According to r2SCAN, LaFe2GeSi in I4mm, No. 107 has a volume-normalized absorption cross section of a small nanosphere in water (400–700 nm) of 15 μm²/μm³ and a volume-normalized absorption cross section of a small nanosphere in water (700–1350 nm) of 6.3 μm²/μm³.

At the r2SCAN level, Ba4ZnIn3 in P4/mmm, No. 123 shows a volume-normalized absorption cross section of a small nanosphere in water (400–700 nm) of 37 μm²/μm³ and a volume-normalized absorption cross section of a small nanosphere in water (700–1350 nm) of 6.7 μm²/μm³.

At the r2SCAN level, Y2Pt9Sb in P4/mmm, No. 123 shows a volume-normalized absorption cross section of a small nanosphere in water (400–700 nm) of 9.3 μm²/μm³ and a volume-normalized absorption cross section of a small nanosphere in water (700–1350 nm) of 3.9 μm²/μm³.

At the r2SCAN level, PdAu2Zn6 in C2/m shows a volume-normalized absorption cross section of a small nanosphere in water (400–700 nm) of 14 μm²/μm³ and a volume-normalized absorption cross section of a small nanosphere in water (700–1350 nm) of 3.5 μm²/μm³.

At the r2SCAN level, BaMg3Ag in P63/mmc, No. 194 shows a volume-normalized absorption cross section of a small nanosphere in water (400–700 nm) of 25 μm²/μm³ and a volume-normalized absorption cross section of a small nanosphere in water (700–1350 nm) of 6.1 μm²/μm³.

According to r2SCAN, TiNb2Ge6 in C222, No. 21 has a volume-normalized absorption cross section of a small nanosphere in water (400–700 nm) of 8.4 μm²/μm³ and a volume-normalized absorption cross section of a small nanosphere in water (700–1350 nm) of 3.5 μm²/μm³.

According to r2SCAN, Mg3Rh3In2 in Pmmm, No. 47 has a volume-normalized absorption cross section of a small nanosphere in water (400–700 nm) of 23 μm²/μm³ and a volume-normalized absorption cross section of a small nanosphere in water (700–1350 nm) of 6.3 μm²/μm³.

According to r2SCAN, La2MgPd4As3 in P-4m2, No. 115 has a volume-normalized absorption cross section of a small nanosphere in water (400–700 nm) of 17 μm²/μm³ and a volume-normalized absorption cross section of a small nanosphere in water (700–1350 nm) of 7.4 μm²/μm³.